Computed values

* orthorhombic BaSrMgBi2 in Cmc2_1, at T = 300 K: r2SCAN+rVV10 percentage ratio of third-order to harmonic forces under classical thermal sampling 19, 100 × τ_4ph⁻¹/τ_total⁻¹ for heat-carrying modes 12, wave-like tunneling share of κ_L in percent 4